We ran r2SCAN on LaY₁₇Bi₆O₃₆ (001) (P1, triclinic) and found that its E_surf is 0.91 J/m^2.
We ran r2SCAN on the (10-11) surface of NbAs (P-6m2) and found that its E_surf is 1.92 J/m^2.
When the (001) surface of YTa3N6 (Pmc21) is calculated with r2SCAN, the E_surf is 1.27 J/m^2.
When the (111) surface of Ga4AsP3 (Amm2) is calculated with r2SCAN+rVV10, the E_surf is 1.19 J/m^2.
When TiNbMo (011) (Fmm2, orthorhombic) is calculated with r2SCAN+rVV10, the E_surf is 2.69 J/m^2.
When ordered Hf₀.₅Ti₂.₅C₂ (101) (C2/m, monoclinic) is calculated with r2SCAN, the E_surf is 2.20 J/m^2.
We ran r2SCAN on CaAl₄ (110) (I4/mmm, tetragonal) and found that its E_surf is 0.85 J/m^2.
We ran r2SCAN+rVV10 on Mg₃WO₆ (0001) (R3, rhombohedral) and found that its E_surf is 1.22 J/m^2.